reaction Ru(PhEt)(chd)* → Ru(cyclo[C(CHCH3)CHCHCHCHCH])(chd)* + H* on Ru(0001) precovered with 0.6 PhEt per nm², 1.59 nm² cell, PhEt: ethylbenzene, chd: 1,3-cyclohexadiene | RPBE//rev-vdW-DF2 (remark: the reactant is unbound in this method, so this means little) | activation barrier from the adsorbed reactant: 0.46 eV
elementary step SiCl₃* + * → SiCl₂* + Cl* on Mo(110) | rev-vdW-DF2 (remark: this method missed its lab check; the saddle is mainly another motion than the bond's breaking) | activation barrier from the adsorbed reactant: 0.01 eV